Calculated properties

PBEsol run on V2Ru2Ga (Cmcm, no. 63), (110) slab, 11.9 Å thick film finished: E_vac − EF = 3.88 eV
AM05 run on Cd5Hg2Se7 (P1), neutral Hg-on-Se antisite (site 5 of 7), 28-atom cell, from the pure elements (remark: doubtful: it includes the strain energy of another functional's geometry) finished: formation energy E_f = 3.18 eV
HSE06 run on Pb3TiO5 (P21), Ag substituting for Pb (site 2 of 3), 16.7% Ag finished: cell length a = 5.574 Å, length of lattice vector b = 9.971 Å, c lattice constant = 5.636 Å, average distance from the dopant site to its 4 nearest neighbors = 2.128 Å, change in average atomic volume = -7.669 %
r2SCAN run on Cu2SnSSe2 (Cmc21, no. 36), (110) slab, 5.9 Å thick film finished: calculated minimum vertical band gap = 0.871 eV